First-principles data

compound; space group; system; method; remark; hole mass (harmonic mean over directions) [m_e]
ordered Ca0.5Sr0.5TiO3; Amm2; -1% biaxial strain in the (001) plane; PBE; -; 1.258
WSO6; P4mm; -; PBE+U; doubtful; 1.483